With HSE06-D3(BJ)//r2SCAN+rVV10, we obtain for the reaction OH* + Hacac → acac* + H2O (Hacac = acetylacetone (enol)) on methylated amorphous SiO2 (a model of SiOCH), with 2.8 Si-CH3 and 1.4 OH per nm² (1.45 nm² cell) (remark: r2SCAN+rVV10 missed its lab check on barriers; a higher saddle may lie on the way; a lower path may exist; one patch of a glass that a learned potential made; the slab may have a lower form) a transition-state energy relative to the adsorbed state of 1.41 eV and an ETS relative to the separated reactants of 0.51 eV.

With r2SCAN+rVV10, we obtain for the reaction MoCl5 → MoCl5* (in which the surface's Si-Si bond parts) on H-passivated Si(100)-2×1 with each dimer atom bonded to one H (in-plane cell area 1.18 nm²) (remark: this method missed its lab check on barriers; a spin crossing wasn't calculated; a structure isn't fully relaxed; other bonds change too) a transition-state energy relative to the adsorbed state of 0.78 eV and an ETS relative to the separated reactants of 0.04 eV.